formula & system & functional & remark & Ge 3d5/2 XPS binding energy referred to the vacuum level of the surface before adsorption and calibrated to a single measured peak [eV] & Ge 3d5/2 relative binding energy (substrate line set to zero) [eV] \\
\hline
Ge(100)-p(2×2) (clean, buckled dimers) & surface Ge atom (bonded to 3 Ge, and to N of the adsorbate; 0.7 Å below the adsorbate-free surface's top heavy atom) beside intact adsorbed aniline, surface coverage 0.78 nm⁻² & PBEsol ΔSCF on r2SCAN+rVV10 geometries & a 3p hole stands in for the 3d one & 34.18 & 0.36 \\